Calculated properties

According to r2SCAN+D3(BJ), the (110) surface of MgRh2Si (space group Fm-3m) (4.2 Å film) has an E_surf of 1.86 J m⁻².

Measurements on W (Im-3m) find a mean surface energy of 2.9 J/m². At the CHGNet 0.3.0 (machine-learned potential) level, a (311)-oriented surface of cubic W (space group Pm-3n) (film thickness 5.9 Å) shows an E_surf of 2.69 J m⁻².

At the DFT-LDA level, a (0001)-oriented surface of trigonal AlCo2Ge2 (space group P-3m1) (film thickness 4.7 Å) (remark: doubtful: it includes the strain energy of another functional's geometry) shows an E_surf of 1.26 J m⁻².

According to DFT-LDA, the (10-10) surface of ScCu3Ga2 (space group P63/mmc) (7.2 Å film) (remark: doubtful: it includes the strain energy of another functional's geometry) has an E_surf of 1.71 J m⁻².

At the PBEsol+D3(BJ) level, a (11-20)-oriented surface of rhombohedral ordered Ba0.5Sr0.5Cl2 (space group R-3m) (film thickness 10.0 Å) (remark: doubtful: it includes the strain energy of another functional's geometry) shows an E_surf of 0.46 J m⁻².

According to r2SCAN+rVV10, a (0001)-oriented surface of trigonal Rh2Sc3 (space group P-3m1) (film thickness 5.5 Å) (remark: doubtful: it includes the strain energy of another functional's geometry) has an E_surf of 1.13 J m⁻².

At the SG4 level, a (110)-oriented surface of monoclinic Zr3Ba2O8 (space group C2/m) (film thickness 17.2 Å) (remark: doubtful: it includes the strain energy of another functional's geometry) shows an E_surf of 0.80 J m⁻².

According to r2SCAN meta-GGA, a (110)-oriented surface of monoclinic MgLiKO2 (space group C2/m) (film thickness 9.5 Å) has an E_surf of 1.32 J m⁻².

According to HISS+SOC, the (11-20) surface of YO (space group R-3m) (10.7 Å film) (remark: doubtful: it includes the strain energy of another functional's geometry) has an E_surf of 1.01 J m⁻².

According to rev-vdW-DF2, a (001)-oriented surface of tetragonal ZrMgSb (space group I4/mmm) (film thickness 22.1 Å) (remark: doubtful: it includes the strain energy of another functional's geometry) has an E_surf of 0.69 J m⁻².

According to r2SCAN+rVV10, a (11-20)-oriented surface of rhombohedral Cu2AgNi (space group R3m) (film thickness 7.9 Å) (remark: doubtful: it includes the strain energy of another functional's geometry) has an E_surf of 1.73 J m⁻².

According to r2SCAN meta-GGA, a (11-20)-oriented surface of trigonal In3CuCo (space group P3m1) (film thickness 8.8 Å) has an E_surf of 0.99 J m⁻².

According to r2SCAN+SOC, a (11-20)-oriented surface of trigonal ordered Mg0.5Hg0.25Zn0.25S (space group P3m1) (film thickness 6.0 Å) (remark: doubtful: it includes the strain energy of another functional's geometry) has an E_surf of 0.51 J m⁻².

According to r2SCAN meta-GGA, the (001) surface of Ti2Ga (space group Cmcm) (9.1 Å film) has an E_surf of 1.98 J m⁻².

At the DFT (PBEsol) level, a (110)-oriented surface of tetragonal Ir8Ta (space group I4/mmm) (film thickness 11.6 Å) shows an E_surf of 3.18 J m⁻².

According to SOGGA, a (100)-oriented surface of tetragonal SrLi2GeS4 (space group I-42m) (film thickness 13.0 Å) (remark: doubtful: it includes the strain energy of another functional's geometry) has an E_surf of 0.49 J m⁻².

According to PET-OMAD-S (machine-learned potential), a (100)-oriented surface of orthorhombic Sn2Al2Ba3 (space group Immm) (film thickness 4.6 Å) has an E_surf of 0.60 J m⁻².

According to HSE06 hybrid DFT, a (110)-oriented surface of tetragonal CuAgY (space group I4mm) (film thickness 7.5 Å) (remark: doubtful: it includes the strain energy of another functional's geometry) has an E_surf of 1.00 J m⁻².

At the DFT (PBEsol) level, the (10-10) surface of Nb2IrAl3 (space group P63/mmc) (13.4 Å film) shows an E_surf of 2.00 J m⁻².

At the HISS+SOC level, a (100)-oriented surface of orthorhombic ordered Hg0.5Zn0.5Te (space group Pmn21) (film thickness 8.9 Å) (remark: doubtful: it includes the strain energy of another functional's geometry) shows an E_surf of 0.22 J m⁻².

At the r2SCAN+D3(BJ)-ATM level, a (010)-oriented surface of triclinic AgRuO4 (space group P-1) (film thickness 14.4 Å) (remark: doubtful: it includes the strain energy of another functional's geometry) shows an E_surf of 0.51 J m⁻².

At the HSE06 hybrid DFT level, a (110)-oriented surface of tetragonal NiRuSc2 (space group P4/mmm) (film thickness 13.5 Å) (remark: doubtful: it includes the strain energy of another functional's geometry) shows an E_surf of 1.95 J m⁻².

According to DFT-LDA, a (010)-oriented surface of orthorhombic Ga5Ge (space group Cmmm) (film thickness 6.0 Å) (remark: doubtful: it includes the strain energy of another functional's geometry) has an E_surf of 0.82 J m⁻².

According to HSE06 hybrid DFT, a (101)-oriented surface of tetragonal SnZr2 (space group I4/mcm) (film thickness 4.4 Å) (remark: doubtful: it includes the strain energy of another functional's geometry) has an E_surf of 1.58 J m⁻².